Computed values

At the ωB97X-D3(BJ) level, the gas-phase reaction PtCl2(CO)2 + HBr → PtBrCl(CO)2 + HCl shows a newly formed Pt–Br bond distance in product 1 of 2.41 Å, a Mayer bond order of the new Pt-Br bond in the first product of 0.79, a Hirshfeld charge q(Pt) in the first product of 0.31 e, a length of the newly formed H–Cl bond in the second product of 1.28 Å and a Mayer bond order (MBO) of the newly formed H–Cl bond in the second product of 0.99.